Task: estimate the r²SCAN result for CaAuAs (P63/mmc).
Answer: density 7.72 g/cm3, decomposition energy (negative if stable) -125 meV per atom, atomisation energy per atom 3.78 eV/atom and total density of states (TDOS) at EF 0.03 per eV per atom

Q: What does r²SCAN give for BaTeO4 (barium tellurate) (Pbcn)?
A: The density is 5.30 g/cm3, the decomposition energy (negative if stable) is -44 meV per atom and the atomisation energy per atom is 4.56 eV/atom.

Task: estimate the r²SCAN result for MgMoN2 (P6_3/mmc).
Answer: density 6.34 g/cm3 and decomposition energy (negative if stable) -211 meV per atom

Task: estimate the r²SCAN+rVV10 result for LaNbGe3 (P6_3/mmc).
Answer: density 7.25 g/cm3, decomposition energy (negative if stable) -26 meV per atom, atomisation energy per atom 5.33 eV/atom and total density of states (TDOS) at EF 0.51 per eV per atom

Task: estimate the r²SCAN result for Cd3SiO5 (tricadmium silicate) (P4/nmm).
Answer: density 6.35 g/cm3, decomposition energy (negative if stable) 1 meV per atom and atomisation energy per atom 4.34 eV/atom

Q: What does r²SCAN give for NiIr3Si2 (P21/m)?
A: The density is 14.92 g/cm3, the decomposition energy (negative if stable) is 59 meV per atom, the atomisation energy per atom is 6.41 eV/atom and the total density of states (TDOS) at EF is 0.53 per eV per atom.

Task: estimate the r²SCAN+rVV10 result for Ga2GeTe (P-4m2).
Answer: density 5.40 g/cm3, decomposition energy (negative if stable) 10 meV per atom and atomisation energy per atom 3.37 eV/atom

Task: estimate the r²SCAN+rVV10 result for In4Se (I4/m).
Answer: density 7.03 g/cm3, decomposition energy (negative if stable) 115 meV per atom, atomisation energy per atom 2.80 eV/atom and total density of states (TDOS) at EF 0.38 per eV per atom

Task: estimate the r²SCAN result for Li3FeF6 (lithium hexafluoroferrate) (R-3).
Answer: density 3.06 g/cm3, decomposition energy (negative if stable) 17 meV per atom and atomisation energy per atom 4.41 eV/atom

Task: estimate the r²SCAN result for tetragonal barium peroxide (I4/mmm).
Answer: density 5.65 g/cm3, decomposition energy (negative if stable) -208 meV per atom and atomisation energy per atom 4.66 eV/atom
When it is measured, the density is 5.43 g/cm³ (tetragonal).

Q: What does r²SCAN give for Bi2GeO5 (Cmc2_1)?
A: The density is 8.07 g/cm3, the decomposition energy (negative if stable) is 7 meV per atom and the atomisation energy per atom is 4.33 eV/atom.

Q: What does r²SCAN give for Y3RuO7 (C222_1)?
A: The density is 5.61 g/cm3, the decomposition energy (negative if stable) is -33 meV per atom and the atomisation energy per atom is 6.54 eV/atom.